Calculated properties

Compound  Space group  System  Theory  Remark  Result
Ge (Fd-3m) with Se on 3.12% of the Ge sites (1.4×10²¹ cm⁻³)  -  periodic array of neutral dopants, at the undoped r2SCAN lattice, no spin-orbit coupling, conduction band edge taken at L  LAK on r²SCAN geometries  not checked against measurements; its carriers are neither clearly free nor bound  shift of the valence band edge on doping (aligned at the host's cores) -0.194 eV; spectral weight kept by the valence band edge 93 %; share of the valence band edge on Se 3.4 %
amorphous mixed oxide of indium, gallium and zinc in the atomic proportions 5:1:6  -  random atom, no defects  LAK ΔSCF on r²SCAN geometries  not checked against measurements; a learned potential made the glass  core-level Zn 2p binding-energy shift (relative to its element's mean in the defect-free film, mean over 14 sites) -0.03 eV; core-level Zn 2p binding-energy shift (relative to its element's mean in the defect-free film, lowest of 14 sites) -0.43 eV; core-level Zn 2p binding-energy shift (relative to its element's mean in the defect-free film, highest of 14 sites) 0.59 eV; scatter (1σ) of the core-level Zn 2p binding-energy shift (over 14 sites) 0.27 eV; core-level Zn 2p binding-energy shift (relative to its element's mean in the defect-free film, mean over the 10 sites where it's bonded to 4 O) 0.00 eV; core-level Zn 2p binding-energy shift (relative to its element's mean in the defect-free film, mean over the 4 sites where it's bonded to 5 O) -0.11 eV
(2×2)-O_fcc/Ir(111) at θ_O = 0.25  -  Cl atom (bonded to Ta; Cl-Ta 2.28 Å; one of 2 alike) of intact adsorbed TaCl5, adsorbed at a surface density of 0.98 × 10¹⁴ per cm²  PBEsol ΔSCF on r²SCAN+rVV10 geometries  not checked against measurements; at best metastable, as a reacted form is lower; a bond of the surface opens  core-level Cl 2p3/2 binding-energy shift (relative to Cl bonded to Ta in gaseous TaCl5, a mean over 5 such atoms, after adding the adsorbate-free surface's work function) -2.00 eV
initially bare Al(111), then modified (added Br: 10.9 per nm²)  -  recoil ejection of AlBr2 from the surface, kick along the outward normal to the group AlBr2 as a whole, which has 2 Al-Br bonds to the surface and whose Al lies 2.06 Å below the highest atom, 0.83 nm² cell at 0 K, one trajectory after a recoil of 1.834 eV  r²SCAN molecular dynamics  may be off, as the trajectory didn't conserve energy well  gain in potential energy (at 1441.51 fs) 1.11 eV; gain in potential energy (at 1558.38 fs) 1.01 eV
3C-SiC  F-43m  Mo on Si's site, net spin 0 μB at charge +2 and 1 μB at charge +1  r²SCAN  such barriers missed their lab check, and real ones can be far lower  Marcus capture barrier (electron capture at charge +2) 0.91 eV; classical capture barrier from the configuration-coordinate curves (hole capture at charge +1) 0.01 eV; Marcus capture barrier (hole capture at charge +1) 0.01 eV
InN (space group P63mc) doped with 2.0×10²¹ cm⁻³ Se (6.25% of the N sublattice)  -  non-SOC calculation, ordered array of neutral impurities, host at its undoped r2SCAN lattice constants  TASK on r²SCAN geometries  not checked against measurements  Fermi level above the conduction band edge 2.013 eV
the reaction CHCHN* → HCN* + CH* on Ni/Si-terminated NiSi(010) (axes b < a < c)  -  -  harmonic transition-state theory on optB88-vdW//rev-vdW-DF2  the same calculation in rev-vdW-DF2 missed its lab check on barriers; the barrier may be too low, as DFT didn't follow the whole path  log10 of the forward rate constant in s⁻¹ (200 °C) -0.2; log10 of the forward rate constant in s⁻¹ (300 °C) 2.2; log10 of the forward rate constant in s⁻¹ (400 °C) 3.8; log10 of the backward rate constant in s⁻¹ (300 °C, per site at unit coverages) 2.6
Ti2AlN  P63/mmc  F migration by the interstitial mechanism, in the fastest direction, within the (001) plane  RPBE + harmonic transition-state theory on rescaled r²SCAN geometries and vibrations  not checked against measurements; one saddle of the network is mostly a move of host atoms, with an assumed prefactor  log10 of the diffusivity in m²/s (100 °C) -20.5; log10 of the diffusivity in m²/s (400 °C) -14.1; log10 of the diffusivity in m²/s (800 °C) -11.1; activation energy of diffusion (Arrhenius slope at 400 °C) 1.06 eV; log10 of the diffusion prefactor D0 in m²/s (400 °C) -6.1
Se_N substitutional at a three-Al-backed N dangling-bond site near the Al2O3/Al0.25Ga0.75N(0001) interface  -  interface 2 (Al2O3 on N-polar Al0.25Ga0.75N(000-1)), 1.3 Å into the Al0.25Ga0.75N  HISS  one site in one model; shallow levels aren't counted; the carrier is trapped on other atoms nearby  stable charge with the Fermi level at the VBM of Al0.25Ga0.75N 1 e; stable charge with the Fermi level at the CBM of Al0.25Ga0.75N 0.00 e
amorphous SiO2 with an amorphous Al2O3 overlayer  -  Si atom (bonded to 3 O at 1.61 to 1.72 Å; 1.4 Å from the defect's centre; 6.5 Å into the amorphous SiO2 from the other interface) at an O vacancy (charge 0; 5.9 Å into the amorphous SiO2 from the interface) in a stack  HSE06 ΔSCF  atoms' shifts narrowly missed their lab check; one small model of the interface; the frozen core made Si's shifts 12% too large in test molecules  core-level Si 2p binding-energy shift (relative to the same atom without the defect) -0.91 eV
amorphous Ga-Zn oxide (Ga:Zn = 1:1)  -  O atom (bonded to 2 Ga and 1 Zn; 3.49 Å from the defect) at interstitial H (charge -1; as H on metal; nearest metals Zn at 1.7 Å, Zn at 1.8 Å, Ga at 3.0 Å, Ga at 3.1 Å and Ga at 3.1 Å)  HSE06 on r²SCAN geometries  such values missed their lab check; a learned potential made the glass; usually not the lowest form at this charge  quadrupole coupling C_Q of ¹⁷O 5.50 MHz
orthorhombic Sb2Se3  #62  C interstitial, chemical potentials referenced to the elemental phases  r²SCAN+rVV10 with HSE06 band edges  a lower state may be missing; not checked against measurements  formation energy with Fermi level in mid gap 3.18 eV; most stable charge with Fermi level in mid gap -2 e
Nb4N3  #139  vacancy-assisted Bi migration, on the Nb sublattice, in a pair with one Nb vacancy  optB86b-vdW on r²SCAN geometries  not checked against measurements; activation energies built on it missed their lab check  migration barrier (within the (001) plane) 5.00 eV; upper bound on the migration barrier (in all three dimensions) 5.45 eV; top of the highest hop in which the guest moves (above the lowest guest-vacancy pair) 4.29 eV
rock-salt MgO  -  pair made of a N substitutional on O and a Na substitutional on Mg, charge +1, spin 1/2, about Cs symmetry, nucleus: O with 6 Mg at 2.09 to 2.17 Å, 2.7 Å from the atom with the most spin, mean of 2 alike  r²SCAN on HSE06 geometries  this charge is never the stable one; the sign means little, as η is near 1  quadrupole coupling eQVzz/h of ¹⁷O 0.80 MHz
initially bare Au(111), after adsorbing 20.6 O per nm²  -  reaction O(g) → O(surface), 0.87 nm² cell  r²SCAN+rVV10  this method missed its lab check; a rebuilt layer, which a real surface needn't reach  mean reaction energy (from zero up to this coverage) -3.01 eV
the aqueous cleavage of the Si-O bond of Si(OH)2F-OSi(OH)3 (a cluster model of SiO2) by water  -  1 further explicit water, in pure water, associative path  DLPNO-CCSD(T)/CBS//B3LYP-D4 plus ωB97M-V/SMD solvation  this method missed its lab check; in ωB97M-V/SMD it lies below a neighboring minimum, so is no barrier from that side  Gibbs energy of the third transition state relative to the separated reactants (Si-O breaks, 25 °C) 59.8 kJ/mol
decomposition of AlCl3* to AlCl2* + Cl* on Al/Co-terminated CoAl(110) preloaded with 6.6 Cl/nm²  -  A = 0.91 nm²  optB88-vdW//rev-vdW-DF2  the same calculation in rev-vdW-DF2 missed its lab check on clean surfaces' barriers; the saddle has no imaginary mode on a rigid slab; the layer rearranges into a higher form than its reference, and a lower one may exist  energy of the transition state less that on the clean surface, both relative to the gas 1.23 eV
Ru(0001), with a full layer of H in fcc hollows  -  C atom (in C8H23N2Si; bonded to 2 H, N and C; C-N 1.50 Å, C-C 1.51 Å; one of 2 alike) of reacted SiH2(NEt2)2 (turned into C8H23N2Si (with H from the slab, on Ru)), coverage 0.63 per nm²  r²SCAN+rVV10  other products may be lower  bond length C-H 1.09 Å; height above the adsorbate-free surface's top heavy atom 3.6 Å
amorphous mixed oxide of indium, gallium and zinc in the atomic proportions 1:4:1  -  Ga atom (bonded to 5 O; 3.78 Å from the defect) at an O vacancy (charge +2; the missing O was bonded to 1 In, 1 Ga and 1 Zn; nearest metals Zn at 2.2 Å, In at 2.4 Å, Ga at 2.7 Å, Ga at 3.2 Å and Ga at 3.8 Å)  HSE06 on r²SCAN geometries  such values missed their lab check; a learned potential made the glass; the sign means little, as η is near 1  quadrupole coupling C_Q of ⁷¹Ga 11.4 MHz
c-Si  -  pair made of substitutional Te and substitutional Te, charge 0, atom: Te with 6 Si at 2.58 to 3.30 Å and 1 Te at 3.32 Å, part of the defect  HSE06 ΔSCF on r²SCAN geometries  such values missed their lab check, which had only other elements; one k-point can split like atoms by about 0.3 eV; less sure, as charge may have moved towards the hole  core-level Te 3d binding-energy shift (relative to Te on Si's site at charge +2) -2.29 eV
one Na atom adsorbed on bare β-Mo2N-type tetragonal W2N(001)  -  -  rev-vdW-DF2  the same calculation in r2SCAN+rVV10 missed its lab check on barriers; the surface is metastable, as it has a lower form  hopping diffusion barrier in the easiest direction 0.140 eV
monoclinic HfO2(-111) fluorinated to 18.3 F atoms/nm²  -  S atom (in F3S, which has no bond to the surface; bonded to 3 F) of reacted SF4 (split into F3S (with no bond to the surface) and F (on Hf)), adsorbed at a surface density of 0.76 × 10¹⁴ per cm²  r²SCAN on r²SCAN+rVV10 geometries  the surface is metastable, as it has a lower form; other products may be lower; less sure, as electrons probably drifted into a level that the hole pulls down  Bader charge of S (with the core hole, counting its charge) 2.38 e; adsorbate's gain of Bader electrons with the core hole (which overstates the charge transfer) 0.31
TaAl3  I4/mmm  D022 structure, under a constant hydrostatic tension of 2 GPa, in tension along [001], other stresses relaxed, stress and strain counted from the hydrostatic state  r²SCAN  past the first instability in r2SCAN  true tensile stress (at 15% tensile strain) 27.4 GPa; true tensile stress (at 17.5% tensile strain) 29.2 GPa; true tensile stress (at 20% tensile strain) 30.4 GPa; true tensile stress (at 22.5% tensile strain) 30.9 GPa; true tensile stress (at 25% tensile strain) 31.0 GPa; true tensile stress (at 27.5% tensile strain) 30.6 GPa
(110) surface of CuBr  -  reaction Cu* + Br* + 2 PMe3(g) → Cu vacancy + CuBr(PMe3)2(g) at a top Cu atom (originally bonded to 3 Br), cell area 1.78 nm²  r²SCAN+rVV10  not checked against measurements; the whole slab distorted, so it may not be the real surface  overall reaction energy per atom removed -0.71 eV
polar orthorhombic (Pca21) HfO2 with Y on 6.25% of the cation sites and compensating vacancies on 1.56% of the O sites  -  clamped to the polar phase's (001) plane at -1% biaxial strain, in its own lowest orientation, one quasi-random Hf30Y2O63 cell  GGA-PBEsol  not checked against measurements  shortest edge of the pseudocubic cell 4.983 Å; middle edge of the pseudocubic cell 5.105 Å; longest edge of the pseudocubic cell 5.189 Å
gas-phase ion-pair formation e⁻ + NiCl2(tmeda) → NiCl(tmeda)⁺ + Cl⁻ + e⁻  -  tmeda: tetramethylethylenediamine  ωB97M-V//ωB97X-D3(BJ)  not checked against measurements  thermochemical threshold energy at 0 K 6.17 eV
perovskite BaTiO3:Pb (2 Pb_Ba per 8 f.u.)  -  Cm (No. 8), single SQS cell at zero stress, a ≤ b ≤ c in the pseudocubic setting  PBEsol on r²SCAN+rVV10 geometries  this method missed its lab check  optical permittivity along a 6.46; optical permittivity along b 6.46; optical permittivity along c 5.98
oxidative addition Pt(CH2CHCH2)2(g) + SiH4(g) → PtH(CH2CHCH2)2(SiH3)(g)  -  -  ωB97M-V//ωB97X-D3(BJ)  this method missed its lab check on transition metals' reaction enthalpies  reaction enthalpy at 298 K -12.0 kJ/mol; Gibbs energy of reaction at 100 °C and 1 bar 37.1 kJ/mol; Gibbs energy of reaction at 200 °C and 1 bar 50.6 kJ/mol; Gibbs energy of reaction at 300 °C and 1 bar 64.0 kJ/mol; Gibbs energy of reaction at 400 °C and 1 bar 77.2 kJ/mol
BAs (F-43m) with 6.25% of the B atoms replaced by Cd (2.3×10²¹ cm⁻³)  -  non-SOC calculation, ordered array of neutral impurities, host at its undoped r2SCAN lattice constants  HSE06 on r²SCAN geometries  not checked against measurements; its carriers are neither clearly free nor bound  shift of the conduction band edge on doping (aligned at the host's cores) 0.160 eV; spectral weight kept by the conduction band edge 90 %; share of the conduction band edge on Cd 4.4 %
sapphire (Al2O3)  -  pair made of a N substitutional on O and an Y substitutional on Al, charge 0, spin 1/2, about C1 symmetry, nucleus: Al with 5 O at 1.86 to 2.01 Å and 1 N at 1.99 Å, 1.99 Å from the atom with the most spin  r²SCAN on HSE06 geometries  -  quadrupole coupling eQVzz/h of ²⁷Al -4.72 MHz; net spin on the atom (in its Voronoi cell) -0.001 electrons
fluorinated rutile SnO2(110), with 9.3 F per nm²  -  reaction Sn(acnac)* + 3 F* → Sn vacancy + SnF3(acnac)(g) (acnac = 4-iminopent-2-en-2-olate) at a top Sn atom (originally bonded to 5 O and 1 F), 1.29 nm² cell  rev-vdW-DF2//r²SCAN+rVV10  not checked against measurements; a state may be metastable; sensitive to the slab's thickness  desorption energy of the etch product 4.05 eV
Os  P63/mmc  C migration by the interstitial mechanism, at the highest saddle for diffusion along [001], C next to 3 Os  r²SCAN  rough, from a coarse k-mesh  relaxation volume 10.1 Å³